DFT results

SnSiTe3 (P-31m) by the RPA on a reaction (on r2SCAN's orbitals) → RPA energy release (−ΔE) for the O2 uptake reaction 8.81 eV per molecule